InGa$_3$As$_4$ (No. 215) by PBE+D3 (remark: doubtful) -> lowest ω$_{opt}$(Γ) (< 0 if imaginary) 57.09 1/cm
InGaN2 (R-3m) by PET-OMat-S (machine-learned potential) -> lowest ω$_{opt}$(Γ) (< 0 if imaginary) 117.9 1/cm
BN (P-6m2) by GFN1-xTB (tight binding) -> lowest ω$_{opt}$(Γ) (< 0 if imaginary) 10.77 1/cm
α-Ti (P63/mmc), +2.4% biaxial strain in the (0001) plane by GFN1-xTB (tight binding) -> lowest ω$_{opt}$(Γ) (< 0 if imaginary) 156.1 1/cm